DFT results

1. hydroxyl-terminated monoclinic HfO2(-111) with 2.3 terminal and 2.3 bridged OH per nm², gain peak (mostly the antisymmetric deformation of CH3 bonded to Si; the higher in wavenumber of 2 such) in the infrared difference spectrum (after less before, reacting groups only, field normal to the surface, 20 cm-1 line width) of the step O-H* + SiMe3Cl → O-SiMe3* + HCl, 1.3 nm² supercell: r2SCAN+rVV10 (remark: such values missed their lab check in r2SCAN+rVV10; the product may have lower forms) harmonic wavenumber 1483 cm-1
2. bare Ir(111) slab, Si atom (in ClSi; bonded to Cl, and to 3 Ir of the surface) of reacted SiH3Cl (split into ClSi (on Ir) and 3 × H (on Ir)), adsorbate coverage of 0.98 per nm²: r2SCAN ΔSCF on r2SCAN+rVV10 geometries (remark: its lab check passed, but had no case like this; other products may be lower) core-level Si 2p3/2 binding energy (from the Fermi level, calibrated to one measured line) 100.37 eV
3. TiC(001)/P4mm-KNbO3(001)/TiC(001) capacitor under short-circuit boundary conditions, 16 cation planes thick, ending in NbO2 below and KO above, rock-salt TiC strained to fit the film, abrupt single-domain model, at the bottom electrode: PBEsol on r2SCAN+rVV10 geometries (remark: the same calculation in r2SCAN+rVV10 missed its lab check; the electrode is strained by up to 8.1%; sensitive to the k-mesh; carriers spilled into the film in r2SCAN+rVV10, so barriers and fields reflect a pinned band edge, not the interface; includes any change in the interface's bonding) change in the electron barrier on polarization switching (pointing away from the electrode minus toward it) 0.48 eV
4. epitaxial Ir film lattice-matched in plane to the bare ZrN(100) substrate: PBEsol (remark: the same calculation in r2SCAN+rVV10 missed its lab check on wetting; a stack has a lower form in a 2×2 cell) energy per atom to add monolayer 2 from the unstrained bulk metal 0.51 eV, energy per atom to add monolayer 3 from the unstrained bulk metal -0.10 eV
5. Cu(111) (clean surface), 2,2,6,6-tetramethyl-3,5-heptanedione (enol) adsorbed, A = 1.48 nm², P = 10 Pa: transition-state theory on rev-vdW-DF2//r2SCAN+rVV10 (remark: this method missed its lab check on desorption) log10 of the equilibrium fractional coverage by the intact molecule, ignoring reactions (250 °C) -6.9
6. In2O3 (amorphous), O vacancy (charge +1; the missing O was bonded to 4 In; nearest metals In at 2.0 Å, In at 2.2 Å, In at 2.3 Å, In at 2.7 Å and In at 3.4 Å): LAK on r2SCAN geometries (remark: not checked against measurements; a learned potential made the glass; it may ionize in a larger cell; this form is never the stable one in HSE06) standard deviation of the whole ESR pattern from In, Ga and H hyperfine splittings 200.8 mT, standard deviation of the whole ESR pattern from In, Ga and H hyperfine splittings (without the nucleus that adds most) 88.7 mT, participation ratio of the spin (as a share of a cell of about 180 atoms) 0.076
7. wurtzite-type Al0.67Sc0.33N with lanthanum substituted on 16.7% of the cation sites, (0001) film, in-plane biaxial strain -3%, a single quasi-random Al24Sc16La8N48 configuration, best (lowest) unconstrained path found for reversing P in 48 f.u.: r2SCAN+rVV10 (remark: not checked against measurements) switching barrier 40.3 meV per formula unit
8. a-In-Ga-O (cation ratio In:Ga = 1:1), O atom (bonded to 3 In and 1 Ga; 3.13 Å from the defect) at interstitial H (charge -1; as H on metal; nearest metals In at 1.8 Å, Ga at 2.1 Å, In at 2.3 Å, Ga at 3.3 Å and In at 3.4 Å): r2SCAN (remark: not checked against measurements; a learned potential made the glass; usually not the lowest form at this charge; without the cell's charged background, about 0.2 eV higher per unit of positive charge; with the core hole its sign may differ) initial-state O 1s binding-energy shift (relative to its element's mean in the defect-free film) 0.06 eV, initial-state O 1s binding-energy shift (relative to the same atom without the defect) -0.18 eV
9. substitutionally doped TiO2 (α-PbO2 prototype, 8 formula units) with Sb occupying 2 of the Ti sites and N occupying 2 of the O sites, most stable of the configurations tested, unstressed: LDA (remark: the same calculation in r2SCAN+rVV10 missed its lab check; these methods wrongly put other TiO2 phases below rutile; the α-PbO2-type cell's phonons weren't tested) energy relative to the rutile phase -40.6 meV per formula unit
10. the intermediate in the aqueous cleavage of the Ge-Si bond of Ge(SiH3)(OH)2-SiH3 (a cluster model of SiGe) by water (helped by H3PO4), 3 further explicit waters, etchant at 1 mol/L, direct path with no adduct; at this point: with the bond broken and a new group on the center: B3LYP-D4/C-PCM Ge-Si distance (bond to the leaving group) 4.205 Å
11. amorphous oxide with a metal composition of In:Ga:Zn = 5:1:6, O atom (bonded to 1 In and 3 Zn at 1.94 to 2.05 Å), quenched sample no. 4, free of defects: LAK on r2SCAN geometries (remark: such values missed their lab check; a learned potential made the glass) quadrupole coupling C_Q of ¹⁷O -3.33 MHz
12. Si–Cl cleavage of SiCl2(OH)-Cl by F⁻ (in water), 3 added explicit waters, c(etchant) = 1 mol/L, along the associative path: ωB97M-V/SMD//B3LYP-D4 (remark: this method missed its lab check) electronic energy of the reactant complex relative to the separated reactants -53.2 kJ/mol, electronic energy of the first transition state relative to the separated reactants (Si-F forms) -36.1 kJ/mol, electronic energy of the intermediate relative to the separated reactants (adduct) -105.0 kJ/mol, electronic energy of the second transition state relative to the separated reactants (Si-Cl breaks) -103.7 kJ/mol, electronic energy of the product complex relative to the separated reactants -141.8 kJ/mol